Calculated properties

Formula & System & Functional & Remark & Apparent activation energy relative to the gas-phase reactant [eV] & Transition-state destabilisation relative to the clean surface, both energies referenced to the gas (positive = less stable) [eV] \\
\hline
reaction Ru(PhEt)(chd)* → Ru(cyclo[CH2CHCHCHCHCH])(PhEt)* + H* on Ru(10-15) precovered with 5.9 O per nm² & 1.69 nm² cell, PhEt: ethylbenzene, chd: 1,3-cyclohexadiene & r2SCAN+rVV10//rev-vdW-DF2 & the same calculation in rev-vdW-DF2 missed its lab check on clean surfaces' barriers; the layer rearranges into a higher form than its reference, and a lower one may exist; the search may have missed a lower arrangement of the layer & -3.52 & 2.38 \\